Relaxed structures from a DFT study of these cases:
- a C dangling bond (backed by three Si) with added OH near the interface of Al2O3 on 4H-SiC(0001)
- a C dangling bond (backed by three Si) near the interface of Al2O3 on 4H-SiC(0001)

They can include metastable forms and reference structures, such as a clean host or a free molecule. Learned potentials proposed many of the starting structures, and made any amorphous part.

A periodic cell (Al50C75H4O82Si75, charge -2), relaxed in r2SCAN:
286
Lattice="11.0974 0 0 -0.4268 11.0892 0 0.2194 0.2714 24.2736" pbc="T T T"
C 4.224 4.362 0.05
C 8.112 0.777 0.118
C 10.275 3.038 0.232
C 7.263 3.711 0.232
C 0.378 8.157 0.197
C 5.534 9.605 0.212
C 0.002 0.058 0.338
C 5.078 1.469 0.314
C 2.097 2.142 0.287
C 1.243 5.165 0.343
C 6.438 6.646 0.252
C 3.385 7.474 0.27
C 8.618 8.901 0.287
C 2.521 10.401 0.342
C 9.406 5.948 0.438
Si 4.679 6.116 0.708
Si 6.427 0.24 0.812
Si 8.552 2.497 0.795
Si 5.534 3.247 0.804
Si 2.574 3.886 0.806
Si 1.656 6.953 0.84
Si 6.834 8.377 0.815
Si 0.42 1.806 0.942
Si 7.673 5.419 0.905
Si 3.867 9.16 0.916
Si 0.811 9.833 0.911
Si 8.933 10.664 0.854
Si 3.37 1.031 1.004
Si 10.658 4.698 1.044
Si 9.858 7.668 0.985
C 6.412 0.278 2.737
C 8.546 2.495 2.741
C 5.542 3.237 2.735
C 4.682 6.181 2.683
C 6.854 8.415 2.736
C 0.418 1.771 2.828
C 2.563 3.964 2.75
C 7.681 5.444 2.799
C 1.7 6.931 2.761
C 9.828 7.68 2.848
C 3.841 9.169 2.793
C 0.851 9.887 2.801
C 8.969 10.65 2.766
C 3.42 1.016 2.854
C 10.669 4.712 2.883
Si 1.7 0.529 3.433
Si 9.808 1.281 3.417
Si 6.835 2.011 3.363
Si 3.85 2.76 3.411
Si 0.874 3.484 3.443
Si 8.948 4.209 3.434
Si 5.962 4.963 3.375
Si 2.993 5.695 3.361
Si 8.109 7.177 3.413
Si 5.131 7.906 3.354
Si 2.137 8.652 3.411
Si 10.24 9.414 3.427
Si 7.263 10.142 3.384
Si 4.289 10.881 3.42
Si 0.013 6.449 3.452
C 1.715 0.533 5.322
C 9.82 1.285 5.318
C 6.836 2.016 5.283
C 3.857 2.762 5.312
C 0.876 3.496 5.333
C 8.967 4.229 5.328
C 5.978 4.977 5.287
C 3.002 5.712 5.285
C 0.017 6.456 5.336
C 8.117 7.192 5.312
C 5.135 7.922 5.275
C 2.148 8.664 5.31
C 10.252 9.421 5.318
C 7.267 10.146 5.29
C 4.287 10.885 5.312
Si 6.419 0.291 5.922
Si 3.43 1.033 5.926
Si 0.439 1.77 5.938
Si 8.534 2.51 5.939
Si 5.567 3.256 5.922
Si 2.583 3.995 5.937
Si 10.684 4.728 5.945
Si 7.686 5.468 5.932
Si 4.706 6.206 5.921
Si 1.73 6.94 5.939
Si 9.827 7.693 5.936
Si 6.836 8.424 5.925
Si 3.861 9.157 5.925
Si 0.869 9.897 5.936
Si 8.969 10.649 5.931
C 6.42 0.296 7.811
C 3.438 1.042 7.813
C 0.452 1.776 7.824
C 8.54 2.521 7.832
C 5.581 3.27 7.817
C 2.589 4.001 7.831
C 10.69 4.737 7.832
C 7.703 5.484 7.822
C 4.717 6.218 7.824
C 1.736 6.944 7.832
C 9.836 7.702 7.816
C 6.842 8.435 7.821
C 3.865 9.169 7.823
C 0.882 9.898 7.821
C 8.979 10.656 7.816
Si 5.151 1.543 8.435
Si 10.258 3.006 8.442
Si 10.699 11.132 8.439
Si 8.117 0.789 8.452
Si 2.165 2.276 8.451
Si 7.278 3.778 8.482
Si 4.3 4.492 8.463
Si 1.305 5.224 8.472
Si 9.411 5.986 8.459
Si 6.428 6.709 8.471
Si 3.44 7.449 8.469
Si 0.45 8.172 8.458
Si 8.553 8.932 8.454
Si 5.568 9.666 8.473
Si 2.587 10.408 8.453
C 8.111 0.792 10.346
C 5.157 1.561 10.303
C 10.259 3.004 10.321
C 9.435 6.013 10.333
C 8.559 8.95 10.333
C 10.716 11.125 10.32
C 2.177 2.286 10.36
C 7.295 3.807 10.406
C 4.305 4.493 10.366
C 1.309 5.217 10.38
C 6.441 6.719 10.363
C 3.439 7.458 10.373
C 0.468 8.169 10.352
C 5.566 9.674 10.385
C 2.594 10.425 10.35
Si 3.47 1.064 10.949
Si 0.456 1.772 10.902
Si 8.549 2.518 10.905
Si 8.993 10.669 10.932
Si 6.395 0.32 10.987
Si 5.591 3.267 10.991
Si 2.599 4.006 10.977
Si 10.67 4.743 10.96
Si 4.74 6.227 10.97
Si 1.738 6.932 10.992
Si 9.847 7.738 10.981
Si 6.857 8.445 11.01
Si 3.86 9.186 10.994
Si 0.898 9.89 10.952
Si 7.765 5.563 11.068
H 0.462 1.74 12.38
O 10.562 4.701 12.547
H 4.707 6.204 12.463
O 6.212 0.424 12.62
O 3.595 1.132 12.607
O 8.488 2.445 12.56
O 5.581 3.163 12.648
O 9.77 7.939 12.633
O 6.913 8.356 12.609
O 3.741 9.303 12.646
O 0.902 9.7 12.594
O 9.131 10.775 12.561
O 2.7 4.013 12.651
O 7.986 5.78 12.689
O 1.84 6.9 12.656
Al 8.138 7.537 13.57
Al 4.303 10.952 13.575
Al 9.632 1.118 13.749
Al 6.925 2.348 13.692
Al 3.742 2.754 13.709
Al 9.385 4.176 13.736
Al 2.09 8.575 13.692
Al 10.253 9.511 13.723
Al 2.564 5.479 13.937
O 10.352 2.703 14.217
O 10.593 11.231 14.398
O 8.021 1.049 14.556
O 5.013 1.77 14.631
O 7.758 3.788 14.558
O 8.759 8.995 14.626
O 2.807 10.278 14.639
O 2.163 1.872 14.694
O 3.853 4.361 14.748
O 2.944 7.156 14.728
O 0.566 8.895 14.82
Al 1.193 11.182 14.917
O 1.236 4.674 14.957
Al 0.778 2.912 15.056
O 9.722 5.345 15.117
O 5.324 10.365 15.089
O 7.604 6.942 15.219
Al 7.793 5.232 15.653
Al 6.771 11.223 15.764
Al 0.13 5.628 15.984
Al 3.989 9.646 16.075
Al 8.19 8.453 16.244
Al 4.906 1.529 16.374
Al 4.433 4.48 16.41
O 6.208 4.527 16.506
Al 2.886 7.246 16.498
O 1.028 6.996 16.608
O 0.17 2.432 16.667
Al 0.463 8.74 16.677
O 0.77 10.87 16.678
O 6.614 1.579 16.766
O 4.594 8.026 16.863
O 2.414 8.992 16.857
O 7.404 10.069 16.927
O 3.747 11.161 17.04
O 9.763 8.588 17.103
O 4.14 2.885 17.204
O 8.565 4.878 17.315
O 3.237 5.605 17.254
Al 7.284 3.242 17.445
O 0.267 4.865 17.647
O 7.292 7.477 17.727
Al 0.472 1.096 17.827
Al 10.295 3.471 17.8
Al 2.174 10.625 17.81
O 8.836 2.499 17.995
Al 5.636 7.795 18.293
O 2.163 1.219 18.423
Al 1.862 5.261 18.433
Al 8.439 6.307 18.418
O 0.593 9.005 18.619
O 9.88 11.178 18.637
Al 7.128 10.338 18.699
Al 3.48 2.341 18.764
Al 9.908 9.007 18.927
O 6.535 3.503 18.993
O 5.556 9.532 18.969
O 10.954 2.498 19.217
O 2.406 3.71 19.204
O 9.715 7.139 19.323
Al 9.302 1.402 19.389
O 2.726 10.091 19.355
O 7.497 0.85 19.494
O 4.765 1.293 19.582
O 5.329 6.469 19.564
O 8.22 9.334 19.602
O 1.686 6.535 19.672
Al 1.82 8.488 19.82
Al 4.328 10.558 19.787
O 7.973 5.489 19.881
Al 6.263 4.942 20.096
Al 6.214 2.235 20.194
Al 1.304 2.859 20.395
O 3.426 8.26 20.593
O 5.116 3.66 20.855
Al 9.356 6.276 20.909
O 10.188 9.592 21.022
O 1.299 1.17 21.052
O 0.519 4.282 21.11
Al 4.409 6.985 21.085
O 9.581 1.097 21.212
Al 1.452 5.858 21.407
Al 8.466 9.216 21.405
O 1.354 9.069 21.526
O 4.471 10.396 21.549
Al 10.625 11.254 21.477
O 3.327 5.668 21.625
O 7.364 2.448 21.67
O 10.961 6.86 21.7
O 8.305 7.464 21.74
O 2.72 2.905 21.794
O 6.523 5.305 21.939
O 5.74 7.952 21.875
O 7.216 10.395 21.957
O 9.211 4.75 22.07
Al 2.981 9.405 22.075
Al 4.009 4.074 22.208
Al 8.197 0.991 22.355
Al 7.624 4.024 22.537
Al -0.06 8.498 22.482
Al 5.722 9.628 22.524
Al 6.904 6.876 22.603
Al 2.122 1.484 22.722
Al 10.785 4.223 22.713
H 4.762 0.942 22.81
O 5.159 1.777 23.111
O 3.518 8.104 23.134
O 2.613 10.94 23.124
O 0.455 0.527 23.172
O 1.14 5.248 23.195
O 9.325 9.245 23.156
H 9.676 6.271 23.624

A periodic cell (Al50C75H4O82Si75, charge -2), relaxed in r2SCAN:
286
Lattice="11.0974 0 0 -0.4268 11.0892 0 0.2194 0.2714 24.2736" pbc="T T T"
C 8.122 0.785 0.126
C 4.252 4.376 0.063
C 10.29 3.041 0.248
C 7.285 3.719 0.229
C 0.393 8.161 0.203
C 5.553 9.609 0.227
C 0.015 0.062 0.342
C 5.122 1.463 0.326
C 2.099 2.146 0.319
C 6.457 6.656 0.263
C 3.398 7.476 0.268
C 8.636 8.909 0.288
C 2.531 10.396 0.34
C 1.261 5.172 0.357
C 9.424 5.953 0.445
Si 4.698 6.126 0.717
Si 6.444 0.235 0.847
Si 8.565 2.502 0.802
Si 5.559 3.248 0.805
Si 2.591 3.889 0.814
Si 1.673 6.958 0.847
Si 6.849 8.385 0.822
Si 7.689 5.425 0.909
Si 3.881 9.164 0.914
Si 0.827 9.837 0.917
Si 8.945 10.672 0.857
Si 3.396 1.024 0.985
Si 0.43 1.807 0.96
Si 9.873 7.674 0.988
Si 10.673 4.704 1.056
C 8.558 2.498 2.749
C 5.56 3.241 2.743
C 4.696 6.186 2.69
C 6.871 8.418 2.745
C 6.433 0.275 2.761
C 3.441 1.018 2.846
C 0.427 1.771 2.842
C 2.579 3.967 2.758
C 7.696 5.446 2.805
C 1.714 6.934 2.768
C 3.854 9.17 2.795
C 0.863 9.889 2.807
C 8.982 10.652 2.772
C 10.682 4.714 2.893
C 9.841 7.683 2.853
Si 1.718 0.531 3.432
Si 9.819 1.282 3.426
Si 6.849 2.012 3.372
Si 3.866 2.761 3.411
Si 0.889 3.485 3.449
Si 8.961 4.21 3.44
Si 5.976 4.966 3.379
Si 3.007 5.698 3.366
Si 8.123 7.178 3.418
Si 5.145 7.909 3.358
Si 2.15 8.655 3.415
Si 10.253 9.417 3.432
Si 7.28 10.14 3.397
Si 4.304 10.881 3.424
Si 0.026 6.452 3.457
C 1.728 0.532 5.324
C 9.829 1.282 5.327
C 6.847 2.015 5.292
C 3.868 2.76 5.314
C 0.887 3.495 5.339
C 8.977 4.228 5.335
C 5.989 4.977 5.293
C 3.012 5.712 5.29
C 0.027 6.456 5.342
C 8.128 7.19 5.318
C 5.146 7.922 5.281
C 2.159 8.663 5.315
C 10.262 9.42 5.324
C 7.279 10.143 5.302
C 4.297 10.883 5.317
Si 6.429 0.288 5.926
Si 3.441 1.032 5.929
Si 0.45 1.768 5.94
Si 8.544 2.508 5.945
Si 5.577 3.255 5.925
Si 2.594 3.994 5.938
Si 10.694 4.726 5.948
Si 7.696 5.467 5.936
Si 4.717 6.205 5.925
Si 1.74 6.939 5.942
Si 9.837 7.691 5.94
Si 6.847 8.421 5.932
Si 3.872 9.156 5.929
Si 0.879 9.896 5.939
Si 8.98 10.646 5.939
C 6.426 0.291 7.817
C 3.445 1.038 7.817
C 0.459 1.771 7.827
C 8.546 2.516 7.838
C 5.587 3.265 7.821
C 2.597 3.997 7.832
C 10.697 4.732 7.836
C 7.71 5.479 7.826
C 4.724 6.214 7.828
C 1.743 6.941 7.835
C 9.843 7.698 7.821
C 6.849 8.43 7.829
C 3.872 9.165 7.829
C 0.888 9.894 7.825
C 8.986 10.651 7.824
Si 5.157 1.538 8.438
Si 10.265 3 8.446
Si 10.705 11.127 8.443
Si 8.122 0.784 8.456
Si 2.171 2.272 8.451
Si 7.283 3.773 8.482
Si 4.306 4.488 8.463
Si 1.312 5.22 8.471
Si 9.417 5.981 8.46
Si 6.435 6.703 8.476
Si 3.447 7.445 8.472
Si 0.457 8.168 8.461
Si 8.559 8.927 8.459
Si 5.575 9.66 8.479
Si 2.593 10.403 8.455
C 5.159 1.554 10.307
C 10.26 2.995 10.326
C 9.438 6.005 10.334
C 8.562 8.942 10.339
C 10.717 11.119 10.326
C 8.111 0.784 10.351
C 2.18 2.281 10.359
C 7.296 3.798 10.407
C 4.309 4.487 10.366
C 1.314 5.211 10.379
C 6.447 6.708 10.369
C 3.444 7.451 10.376
C 0.471 8.162 10.356
C 5.57 9.665 10.393
C 2.595 10.418 10.353
Si 3.469 1.057 10.947
Si 0.46 1.765 10.905
Si 8.547 2.51 10.904
Si 8.993 10.661 10.933
Si 6.394 0.311 10.994
Si 5.591 3.26 10.989
Si 2.603 4.001 10.973
Si 10.676 4.736 10.958
Si 4.744 6.22 10.972
Si 1.742 6.925 10.992
Si 9.849 7.728 10.982
Si 6.861 8.433 11.018
Si 3.862 9.178 10.996
Si 0.898 9.883 10.955
Si 7.77 5.548 11.067
H 0.477 1.73 12.381
O 10.571 4.693 12.543
H 4.707 6.194 12.466
O 6.201 0.415 12.629
O 3.585 1.125 12.606
O 8.466 2.443 12.561
O 2.711 4.012 12.649
O 9.765 7.921 12.635
O 6.915 8.323 12.617
O 3.738 9.296 12.648
O 0.895 9.691 12.598
O 9.113 10.762 12.564
O 5.569 3.157 12.651
O 8.001 5.738 12.695
O 1.846 6.892 12.656
Al 8.14 7.506 13.58
Al 4.277 10.932 13.565
Al 6.913 2.337 13.695
Al 3.76 2.767 13.689
Al 9.363 4.162 13.702
Al 2.067 8.558 13.695
Al 10.239 9.488 13.721
Al 9.612 1.097 13.756
Al 2.575 5.48 13.933
O 10.342 2.685 14.178
O 10.581 11.211 14.392
O 7.996 1.035 14.57
O 4.987 1.768 14.629
O 7.756 3.765 14.576
O 8.745 8.975 14.629
O 2.766 10.264 14.629
O 2.148 1.878 14.694
O 2.937 7.151 14.736
O 3.868 4.364 14.751
O 0.531 8.831 14.806
O 1.244 4.675 14.936
Al 1.186 11.203 14.89
Al 0.758 2.925 15.024
O 9.736 5.304 15.098
O 5.266 10.354 15.099
O 7.625 6.904 15.235
Al 7.843 5.199 15.686
Al 6.723 11.193 15.754
Al 0.138 5.614 15.971
Al 3.929 9.647 16.092
Al 8.184 8.442 16.25
Al 4.804 1.495 16.357
Al 4.435 4.463 16.419
O 6.23 4.477 16.524
Al 2.882 7.233 16.507
O 0.106 2.466 16.626
O 1.023 6.976 16.626
Al 0.443 8.711 16.65
O 0.736 10.867 16.635
O 6.505 1.497 16.771
O 4.57 8.031 16.88
O 2.376 8.974 16.854
O 7.389 10.057 16.915
O 3.63 11.16 17.044
O 9.759 8.588 17.113
O 4.095 2.871 17.216
O 8.697 4.936 17.337
O 3.242 5.591 17.263
Al 7.158 3.1 17.41
O 0.281 4.837 17.621
Al 0.39 1.084 17.698
Al 10.133 3.557 17.693
O 7.295 7.479 17.731
O 8.754 2.443 17.824
Al 2.066 10.583 17.852
Al 5.635 7.811 18.299
O 2.031 1.222 18.446
Al 1.845 5.259 18.421
Al 8.491 6.358 18.429
O 0.606 9.075 18.607
O 9.838 11.219 18.592
Al 7.113 10.35 18.687
Al 3.411 2.304 18.773
Al 9.91 9.06 18.938
O 6.566 3.518 18.982
O 5.541 9.553 18.95
O 10.738 2.609 19.175
O 2.351 3.686 19.222
Al 9.236 1.439 19.336
O 9.746 7.199 19.35
O 2.717 10.11 19.375
O 7.463 0.872 19.467
O 4.743 1.324 19.572
O 5.36 6.496 19.576
O 8.214 9.366 19.598
O 1.667 6.523 19.669
Al 1.814 8.489 19.829
Al 4.321 10.586 19.784
O 8.022 5.518 19.88
Al 6.317 4.979 20.086
Al 6.194 2.282 20.2
Al 1.073 2.857 20.195
O 3.41 8.236 20.58
O 5.185 3.733 20.85
Al 9.381 6.312 20.928
O 10.196 9.653 21.003
O 1.248 1.339 21.088
Al 4.433 7.01 21.102
O 9.555 1.117 21.182
O 0.617 4.232 21.17
Al 1.486 5.857 21.42
Al 8.475 9.259 21.406
O 1.354 9.085 21.519
O 4.456 10.374 21.522
Al 10.611 11.32 21.49
O 7.406 2.504 21.626
O 3.352 5.668 21.623
O 10.992 6.87 21.709
O 8.324 7.502 21.743
O 6.57 5.352 21.945
O 5.749 7.994 21.893
O 3.179 2.682 21.993
O 7.219 10.43 21.953
O 9.263 4.765 22.065
Al 2.986 9.412 22.075
Al 4.109 4.138 22.236
Al 8.174 1.029 22.352
Al 7.66 4.056 22.531
Al -0.043 8.518 22.492
Al 5.715 9.696 22.533
Al 6.922 6.924 22.615
Al 2.153 1.491 22.747
H 4.582 1.791 22.701
Al 10.818 4.213 22.738
O 5.448 1.622 23.135
O 3.507 8.087 23.126
O 2.586 10.916 23.131
O 0.46 0.54 23.175
O 1.166 5.254 23.209
O 9.347 9.269 23.152
H 9.697 6.271 23.632

A periodic cell (Al50C75H4O82Si75), relaxed in r2SCAN:
286
Lattice="11.0974 0 0 -0.4268 11.0892 0 0.2194 0.2714 24.2736" pbc="T T T"
C 8.119 0.766 0.106
C 4.19 4.426 0.104
C 10.279 3.067 0.229
C 7.252 3.704 0.193
C 6.425 6.634 0.169
C 0.403 8.207 0.164
C 5.537 9.595 0.178
C 11.076 0.086 0.324
C 5.068 1.484 0.296
C 3.401 7.512 0.298
C 8.617 8.886 0.264
C 2.507 10.468 0.311
C 2.143 2.329 0.405
C 1.243 5.233 0.38
C 9.408 5.96 0.41
Si 4.686 6.164 0.739
Si 6.427 0.228 0.783
Si 8.555 2.496 0.787
Si 5.523 3.27 0.803
Si 6.838 8.37 0.79
Si 0.395 1.831 0.915
Si 7.674 5.428 0.87
Si 1.663 7.01 0.852
Si 3.88 9.198 0.921
Si 0.798 9.889 0.9
Si 8.934 10.655 0.88
Si 3.395 1.061 1.024
Si 2.582 4.049 1.009
Si 10.653 4.729 1.049
Si 9.865 7.682 0.967
C 6.406 0.294 2.711
C 8.547 2.508 2.721
C 5.539 3.256 2.724
C 4.687 6.211 2.692
C 6.852 8.42 2.712
C 0.433 1.795 2.803
C 7.679 5.457 2.767
C 1.706 6.967 2.766
C 9.838 7.694 2.829
C 3.839 9.208 2.79
C 0.851 9.916 2.787
C 8.957 10.653 2.772
C 3.411 1.049 2.852
C 2.569 4.021 2.854
C 10.67 4.735 2.881
Si 1.694 0.549 3.44
Si 9.811 1.292 3.409
Si 6.837 2.023 3.357
Si 3.859 2.787 3.444
Si 8.947 4.227 3.427
Si 5.967 4.986 3.379
Si 3.001 5.755 3.417
Si 8.112 7.19 3.401
Si 5.135 7.935 3.361
Si 2.135 8.687 3.419
Si 10.24 9.427 3.428
Si 7.254 10.15 3.382
Si 4.292 10.907 3.428
Si 0.86 3.507 3.471
Si 0.016 6.473 3.46
C 1.714 0.552 5.322
C 9.822 1.299 5.306
C 6.836 2.029 5.273
C 3.86 2.777 5.325
C 0.871 3.51 5.345
C 8.964 4.244 5.318
C 5.978 4.992 5.285
C 3.005 5.743 5.312
C 0.019 6.472 5.337
C 8.117 7.205 5.3
C 5.134 7.942 5.275
C 2.147 8.686 5.312
C 10.253 9.434 5.313
C 7.26 10.159 5.285
C 4.285 10.906 5.312
Si 6.418 0.305 5.928
Si 3.428 1.048 5.942
Si 0.437 1.783 5.95
Si 8.534 2.523 5.937
Si 5.571 3.27 5.931
Si 7.686 5.483 5.933
Si 4.712 6.226 5.937
Si 9.825 7.706 5.939
Si 6.837 8.438 5.93
Si 3.861 9.176 5.934
Si 0.866 9.914 5.944
Si 8.967 10.662 5.93
Si 2.582 4.014 5.952
Si 10.68 4.744 5.953
Si 1.727 6.964 5.956
C 6.418 0.306 7.815
C 3.435 1.051 7.822
C 0.449 1.784 7.829
C 8.537 2.529 7.829
C 5.579 3.277 7.82
C 2.588 4.011 7.837
C 10.688 4.746 7.833
C 7.701 5.493 7.819
C 4.72 6.229 7.831
C 1.734 6.957 7.839
C 9.833 7.713 7.816
C 6.841 8.444 7.824
C 3.864 9.181 7.829
C 0.878 9.91 7.824
C 8.976 10.666 7.814
Si 5.149 1.551 8.446
Si 10.255 3.013 8.445
Si 10.695 11.14 8.447
Si 8.115 0.798 8.458
Si 2.163 2.285 8.462
Si 7.274 3.786 8.483
Si 4.3 4.501 8.471
Si 1.303 5.233 8.477
Si 9.408 5.994 8.46
Si 6.43 6.718 8.479
Si 3.441 7.46 8.476
Si 0.447 8.183 8.463
Si 8.55 8.942 8.458
Si 5.569 9.675 8.484
Si 2.583 10.416 8.463
C 5.152 1.563 10.315
C 10.252 3.005 10.32
C 9.432 6.013 10.331
C 8.557 8.954 10.338
C 10.711 11.129 10.329
C 8.107 0.797 10.356
C 2.174 2.291 10.37
C 7.285 3.808 10.405
C 4.304 4.497 10.373
C 1.309 5.219 10.382
C 6.443 6.719 10.37
C 3.439 7.462 10.377
C 0.465 8.174 10.353
C 5.567 9.678 10.402
C 2.588 10.427 10.361
Si 0.451 1.776 10.91
Si 8.541 2.525 10.904
Si 8.989 10.672 10.941
Si 6.392 0.326 11.003
Si 3.462 1.065 10.96
Si 5.581 3.268 11.003
Si 2.6 4.012 10.985
Si 10.671 4.742 10.957
Si 4.739 6.232 10.977
Si 1.735 6.935 10.988
Si 9.845 7.735 10.975
Si 6.86 8.441 11.023
Si 3.857 9.188 11.001
Si 0.891 9.892 10.961
Si 7.764 5.553 11.064
H 0.463 1.74 12.387
O 10.566 4.676 12.541
H 4.704 6.207 12.471
O 6.209 0.446 12.645
O 3.585 1.125 12.622
O 8.456 2.481 12.563
O 1.836 6.899 12.649
O 9.771 7.912 12.628
O 6.925 8.32 12.621
O 0.891 9.692 12.607
O 9.119 10.767 12.575
O 5.553 3.147 12.671
O 2.726 4.019 12.663
O 8 5.721 12.696
O 3.733 9.302 12.656
Al 8.147 7.485 13.573
Al 4.283 10.945 13.583
Al 6.915 2.323 13.684
Al 3.761 2.753 13.717
Al 9.326 4.142 13.669
Al 2.085 8.538 13.675
Al 10.262 9.466 13.719
Al 9.627 1.071 13.785
Al 2.585 5.455 13.937
O 10.321 2.675 14.187
O 10.592 11.183 14.424
O 8.002 1.041 14.588
O 7.717 3.758 14.591
O 8.775 8.937 14.625
O 4.954 1.741 14.696
O 2.139 1.878 14.709
O 2.948 7.123 14.713
O 2.788 10.264 14.654
O 3.865 4.322 14.805
O 0.559 8.797 14.813
O 1.238 4.661 14.929
Al 1.208 11.202 14.894
Al 0.74 2.917 15.019
O 9.714 5.307 15.057
O 5.291 10.353 15.104
O 7.601 6.89 15.243
Al 7.844 5.183 15.674
Al 6.734 11.187 15.762
Al 0.117 5.613 15.92
Al 3.956 9.621 16.07
Al 8.186 8.406 16.222
Al 4.792 1.46 16.434
Al 4.418 4.411 16.478
Al 2.941 7.209 16.475
O 0.072 2.455 16.632
O 1.074 6.919 16.634
Al 0.498 8.653 16.633
O 6.218 4.447 16.652
O 0.823 10.892 16.654
O 6.51 1.467 16.84
O 4.624 8.003 16.766
O 2.417 8.939 16.879
O 7.471 10.04 16.877
O 9.782 8.477 17.104
O 3.7 11.079 17.126
O 8.691 4.95 17.297
O 3.261 5.586 17.266
O 4.168 2.837 17.373
Al 7.073 3.074 17.484
O 0.205 4.849 17.581
Al 0.5 1.108 17.694
Al 10.095 3.559 17.676
O 7.288 7.503 17.783
Al 2.111 10.573 17.895
O 8.683 2.508 17.969
Al 1.783 5.279 18.32
Al 8.583 6.408 18.348
Al 5.507 7.74 18.29
O 2.126 1.24 18.506
O 0.662 9.007 18.558
Al 7.237 10.168 18.637
O 9.96 11.194 18.57
Al 10.007 8.983 18.897
O 5.651 9.486 18.928
Al 3.489 2.363 19.009
O 2.274 3.735 19.113
O 10.759 2.583 19.161
O 6.397 3.35 19.214
Al 9.348 1.367 19.294
O 7.626 0.697 19.413
O 5.509 6.211 19.426
O 9.804 7.183 19.372
O 2.647 10.092 19.499
O 4.871 1.095 19.618
O 1.572 6.469 19.639
O 3.727 7.894 19.562
Al 1.966 8.331 19.631
O 8.388 9.345 19.637
Al 4.332 10.359 19.718
O 8.235 5.379 19.764
Al 6.589 4.952 19.938
Al 6.427 1.807 20.061
Al 1.079 2.891 20.129
Al 4.414 6.834 20.732
Al 9.401 6.234 20.896
O 9.592 1.087 21.15
O 1.432 1.376 21.094
O 3.708 2.854 21.105
O 10.398 9.622 21.11
O 0.655 4.217 21.187
Al 1.41 5.914 21.368
O 1.644 8.556 21.444
Al 8.557 9.136 21.429
Al 11.145 0.281 21.512
O 3.306 5.676 21.545
O 4.387 10.1 21.474
O 7.18 2.221 21.714
O 6.482 5.024 21.749
O 8.215 7.347 21.65
O 5.628 7.742 21.723
O 10.906 6.783 21.763
O 7.196 10.255 21.933
O 9.24 4.617 22.032
Al 2.966 1.531 22.118
Al 2.901 9.456 22.239
Al 8.273 0.815 22.37
Al 0.015 8.466 22.449
Al 7.671 3.885 22.511
Al 3.629 4.165 22.491
Al 6.807 6.7 22.491
Al 5.663 9.425 22.5
H 5.737 1.935 22.584
Al 10.851 4.191 22.737
O 2.495 10.997 23.038
O 4.944 1.696 23.104
O 9.299 9.082 23.134
O 11.259 0.383 23.185
O 2.485 2.827 23.218
O 1.25 5.254 23.212
O 3.654 8.22 23.18
H 9.688 6.277 23.597
